| formula | space group | case | theory | remark | result |
|---|---|---|---|---|---|
| Co4FeCr3 | I4/mmm | under biaxial strain of -3% in the (001) plane | r²SCAN | doubtful | magnetic moment 0.00 μ_B/atom |
| La2GeBr2 | P-3m1 | on the lattice of La2SiBr2 | HSE06+D3(BJ) | - | theoretical Eg (direct) 0.721 eV |